Simulation summary

Calculations on SiHCl₃ on the Si-terminated tetragonal MoSi₂(112) surface at an initial Br coverage of 6.5 atoms/nm² (lateral cell area: 1.24 nm²) with rev-vdW-DF2 (remark: the surface itself rearranges; the layer rearranges into a lower form than its reference) yield a longest intra-adsorbate Cl-Si bond length of 2.05 Å and a Si–H bond length in the adsorbate of 1.48 Å. With rev-vdW-DF2, we obtain for Si2Cl6 adsorbed on Ni-terminated δ-Ni2Si(100) (axes b < a < c) precovered with 3.8 CO per nm² (1.05 nm² cell) a longest intra-adsorbate Cl-Si bond length of 2.06 Å and a d(Si–Si) in the adsorbate of 2.37 Å.